When GaAl2P2As (P3m1) (P = 0.5 GPa) is calculated with r2SCAN, the change in cell volume is -0.586 %. We ran r2SCAN on Ti2Co3NiAl6 intermetallic (I4mm) (P = 1.5 GPa) and found that its change in cell volume is -0.927 %. We ran r2SCAN+rVV10 on ZrMoSe3Te (P3m1) (P = 1 GPa) and found that its change in cell volume is -2.660 %. When 1T-HfS2 (P-3m1) (at 3 GPa) is calculated with r2SCAN+D3(BJ), the change in cell volume is -6.715 %. When wurtzite AlP (P = 1 GPa) is calculated with r2SCAN, the change in cell volume is -1.070 %. We ran r2SCAN on Hf2TiSiO8 (I-4m2) (at 3 GPa) and found that its change in cell volume is -1.302 %. We ran r2SCAN on ZnGePAs (R3m) (P = 1 GPa) and found that its change in cell volume is -1.375 %. When Cs2Na2Mg4As3P (I4mm) (P = 4 GPa) is calculated with r2SCAN, the change in cell volume is -12.50 %. When Ti2PtPdGa2 intermetallic (P-6m2) (P = 8 GPa) is calculated with PBEsol, the change in cell volume is -4.354 %. When MgCd2HgTe4 (magnesium cadmium mercury telluride) (P-42m) (P = 3 GPa) is calculated with HSE06, the change in cell volume is -6.391 %. We ran r2SCAN on CoPtSi4 (cobalt platinum silicide) (P4/mmm) (P = 9 GPa) and found that its change in cell volume is -4.470 %. We ran r2SCAN+D3(BJ) on Tl2Ga2S3Te (P3m1) (at 0.5 GPa) and found that its change in cell volume is -1.711 %.